Simulation summary

TaAu (space group Pm-3m) / PW91 / density of states within about 0.4 eV of the Fermi energy 1.159 states/eV per atom / ΔE_mix vs. Im3̄m Ta and Im3̄m Au 226.7 meV atom⁻¹
LiBC (space group P63/mmc), +0.5% uniaxial strain along [1-100] / DFT-PBEsol / longitudinal wave velocity of the polycrystalline aggregate 12.38 km/s / polycrystalline transverse sound velocity 7.875 km/s / Debye temperature derived from elastic moduli 1314 K
ordered Ga₀.₅Al₀.₅Sb (space group P4̄m2) / DFT-PBEsol / calculated band-gap energy 0.4 eV
LaAuGe (space group P6₃mc) / DFT-PBEsol / ΔEf -0.9 eV/atom